First-principles data

| Compound | Case | Theory | Remark | Result |
|---|---|---|---|---|
| gaseous TaCl5(NCMe) | name: (acetonitrile)pentachlorotantalum | PBE0-D3(BJ)//ωB97X-D3(BJ) | not checked against measurements | IE_v 9.82 eV; adiabatic ionization energy 9.22 eV; EA_v 1.77 eV; electron affinity E(optimized neutral) − E(optimized anion) 2.07 eV; anion vertical electron detachment energy (VEDE) 2.36 eV |
| gaseous SiH3(OEt) | name: ethoxysilane | CCSD(T)//ωB97X-D3(BJ) | not checked against measurements | IE_v 10.69 eV; adiabatic ionization energy 10.06 eV |
| gaseous SiCl(NHMe) | name: chloro(methylamido)silicon | B2GP-PLYP-D3(BJ)//ωB97X-D3(BJ) | not checked against measurements | IE_v 9.24 eV; adiabatic ionization energy 8.65 eV; electron affinity E(optimized neutral) − E(optimized anion) 0.14 eV; anion vertical electron detachment energy (VEDE) 1.09 eV |
| gaseous Zn(SMe) | name: (methanethiolato)zinc | ωB97M-V//ωB97X-D3(BJ) | not checked against measurements | IE_v 7.82 eV; adiabatic ionization energy 7.76 eV; EA_v 1.46 eV; electron affinity E(optimized neutral) − E(optimized anion) 1.68 eV; anion vertical electron detachment energy (VEDE) 1.95 eV |
| gaseous BiI | name: bismuth monoiodide | r2SCAN-D4//ωB97X-D3(BJ) | not checked against measurements | IE_v 7.81 eV; adiabatic ionization energy 7.86 eV |
| gaseous SnH3F | name: fluorotrihydridotin | ωB97M-V//ωB97X-D3(BJ) | not checked against measurements | IE_v 11.96 eV; IE_ad (rearranged cation structure) 9.09 eV; electron affinity E(optimized neutral) − E(optimized anion) 0.19 eV; anion vertical electron detachment energy (VEDE) 1.83 eV |
| gaseous Al(NEtMe2) | name: (ethyldimethylamine)aluminium | PBE0-D3(BJ)//ωB97X-D3(BJ) | not checked against measurements | IE_v 4.74 eV; adiabatic ionization energy 4.69 eV |
| gaseous MoH | name: molybdenum monohydride | CCSD(T)//ωB97X-D3(BJ) | not checked against measurements | IE_v 7.65 eV; adiabatic ionization energy 7.65 eV |